DFT results

With SevenNet-l3i5 (machine-learned potential), we obtain for KCu2VO4 (I-42m, no. 121) a minimum optical phonon frequency ω_min at the Γ point (imaginary modes negative) of -41.96 cm⁻¹.

Calculations on HfNiAs (P6_3/mmc, no. 194) with HSE yield a calculated E_gap of 0.00 eV.

With HSE, we obtain for ordered Zr0.5Ti0.5SeTe (P3m1, no. 156) a calculated E_gap of 0.00 eV.

With GGA-PBEsol, we obtain for B5P2As2Sb (Imm2, no. 44) a GH of 128.2 GPa, a Young's modulus (Voigt–Reuss–Hill average) of 295.3 GPa, a ν (Hill average) of 0.152, an empirical-model Hv of 19.35 GPa and a vL (polycrystal) of 8.088 km/s.

Calculations on KNa2BiBr6 (R3, no. 146) (+0.8% isotropic strain within the (0001) plane) with HSE yield a minimum optical phonon frequency ω_min at the Γ point (imaginary modes negative) of 42.98 cm⁻¹.

With DFT-LDA, we obtain for HfIr2In (I4/mmm, no. 139) a D(E) averaged from about 0.2 eV below to about 0.2 eV above EF of 0.228 states/eV per atom and an average Fermi velocity of 8.809 10⁵ m/s.

Calculations on RbNaTeI6 (P312, no. 149) with PBEsol+D4 (remark: without LO-TO splitting) yield a highest Γ-point phonon frequency of 174 cm⁻¹.

With GAM, we obtain for In2Al2NSb3 (P-4m2, no. 115) (remark: without LO-TO splitting) a highest Γ-point phonon frequency of 325 cm⁻¹.

Calculations on ZnBiI (Cmcm, no. 63) (-1.6% strain applied along the [001] axis) with r²SCAN+D3(BJ) yield a minimum optical phonon frequency ω_min at the Γ point (imaginary modes negative) of 12.16 cm⁻¹.

Calculations on Be3Zn2S5 (R3m) with r²SCAN (remark: without LO-TO splitting) yield a highest Γ-point phonon frequency of 636 cm⁻¹.

With GGA-PBEsol, we obtain for BeCd4Se2Te3 (Cm, no. 8) an E_f of -0.44 eV atom⁻¹.

With r²SCAN, we obtain for Zn2SiO4 (I-42m) an a of 4.736 Å, a unit-cell parameter c of 7.700 Å, a mass density of 4.286 g/cm^3, an average nearest-neighbor distance of 1.730 Å, a shortest Zn nearest-neighbour distance of 1.974 Å and a first-shell Zn bond distance (max.) of 1.974 Å. Experiment gives Zn2SiO4 (rhombohedral, R-3) a density of 4.2 g/cm³.

Calculations on Cu2SnBr6 (R-3, no. 148) (at 4 gigapascals) with r²SCAN+D3(BJ) yield an average volume per atom of 23.6 Å3/atom.

Calculations on NiZnSi (P4_2/mmc, no. 131) with SevenNet-0 (machine-learned potential) yield a GH of 25.88 GPa, a Young's modulus (Voigt–Reuss–Hill average) of 72.45 GPa, a C11 of 171.2 GPa, a C12 of 73.11 GPa, a C13 of 103.7 GPa and a C33 of 195.8 GPa.

With r²SCAN+rVV10, we obtain for CaGa2S2Se2 (Cccm, no. 66) an E_f of -1.27 eV atom⁻¹.

With AM05, we obtain for CuIn2 (P4/mmm, no. 123) a calculated E_gap of 0.00 eV.